Calculated properties

Formula & Symmetry & Theory & Remark & Electron band mass [m₀] \\
\hline
Zn$_{3}$MgSi$_{4}$O$_{12}$ & C2 & r²SCAN & - & 0.48 \\
BaAsPN$_{4}$ & Cc & r²SCAN & - & 0.64 \\
In$_{3}$TlBa$_{4}$Sb$_{4}$ & Cm & r²SCAN & doubtful & 0.45 \\
PbCd3Te4 & Cm & r²SCAN & - & 0.25 \\
Li$_{2}$KBP$_{2}$ & I4/mmm & r²SCAN & - & 0.54 \\
In$_{2}$CuAuO$_{4}$ & P-6m2 & TASK & - & 0.46 \\
NH4At & Imm2 & r2SCAN+D3(BJ) & - & 0.28 \\
BaSrO$_{4}$ & C2/m & r²SCAN & - & 0.59 \\
B$_{6}$As$_{3}$PSb$_{2}$ & P1 & r2SCAN+D3(BJ)-ATM & - & 0.29 \\
BiAlZn$_{2}$O$_{6}$ & R3 & OFR2 & - & 0.23 \\
Zn$_{2}$Be$_{2}$MgTe$_{5}$ & R3m & r²SCAN & doubtful & 0.17 \\
BiSbO4 & Cm & r2SCAN+D3(BJ) & - & 1.26 \\
GaYSc$_{2}$N$_{4}$ & R3m & r2SCAN+D3(BJ) & - & 0.35 \\
CsLiHgS2 & I-4m2 & mTASK & - & 0.38 \\
PtCsRbC$_{2}$ & P3m1 & LDA & - & 0.31 \\
Mg$_{4}$O$_{3}$F$_{2}$ & C2/m & GGA-PBEsol & - & 0.40 \\
Sn$_{2}$TeSe$_{6}$ & C2/m & OFR2 & doubtful: the gap is so narrow that the bands may be inverted & 0.35 \\
PtPdK$_{4}$S$_{4}$ & Cm & HSE06 & - & 0.85 \\
LiNaSeO$_{4}$ & I-4 & r²SCAN & - & 0.64 \\
CaSr$_{2}$BaS$_{4}$ & Cmmm & LDA & doubtful & 0.40 \\
In$_{2}$NaKI$_{4}$ & P2/m & TASK & - & 0.70 \\
ZnMnBaF$_{6}$ & P312 & r²SCAN & - & 0.53 \\
Rb$_{3}$CsTe$_{2}$ & P-4m2 & HSEsol & - & 0.31 \\
AgAuIn2Te4 & Fmm2 & mBEEF & - & 0.26 \\